We ran PBEsol on the (100) surface of LaIr2B2C [I4/mmm] (7.7 Å film) and found that its electron work function is 4.26 eV.

We ran BEEF-vdW on Sc5IrPt4(101) surface [No. 123] (12.8 Å film) and found that its electron work function is 3.85 eV.